DFT results

GGA-PBEsol gives Ag1 Nb1 (P4/nmm) an E<sub>form</sub> of 0.10 eV atom⁻¹.
r²SCAN gives Al1 Mn1 Os1 (P4/nmm) ([100] axis strained uniaxially by -1%) (remark: without LO-TO splitting) an ω<sub>max</sub>(Γ) of 392 1/cm.
HSE gives YRh2GeAs (I4mm) a DOS near E<sub>F</sub> (about ±0.2 eV) of 0.362 states/eV per atom, a G<sub>VRH</sub> of 73.39 GPa, a Hill Young's modulus E<sub>H</sub> of 189.9 GPa, an elastic stiffness constant C<sub>11</sub> of 241.0 GPa, an elastic stiffness constant C<sub>12</sub> of 100.8 GPa and an elastic stiffness constant C<sub>13</sub> of 112.9 GPa.
r²SCAN predicts that Ta2AuAl (Cmm2) has a resistivity ρ at 300 K of 32.0 μΩ·cm.
r2SCAN+D3(BJ) predicts that chlorogermane (Cmc2<sub>1</sub>) (under 4 GPa) (remark: without LO-TO splitting) has an ω<sub>max</sub>(Γ) of 2296 1/cm.
r²SCAN gives silver trifluoride (P6<sub>3</sub>22) a lowest zone-centre optic mode frequency (negative when imaginary) of 109.0 1/cm.
HSE12 predicts that PtSiGe (Pmn21) has a lowest zone-centre optic mode frequency (negative when imaginary) of 80.51 1/cm.
AM05 gives Cu1 Hf1 Ni1 (I4mm) a volume of 14.1 Å³/atom.